Computed values

thermal ALD of Cu on Cu(111) using Cu(acac)2 and N₂O, doses: 10 Pa for 2 s then 100 Pa for 10 s, with 5 s purges, acac: acetylacetonate by a mean-field microkinetic model on rev-vdW-DF2 (worse than guessing on published processes) (remark: this model missed its lab check; the precursor already loosens a ligand as it lands; the model has no sink for the precursor's carbon, so any that stays limits growth; saturation is unsure, as dense layers rebuild the surface; the precursor may go on decomposing, so the real window may end far lower; the film may be impure) => minimum temperature of the ALD window, scanned from 50 to 400 °C 300 °C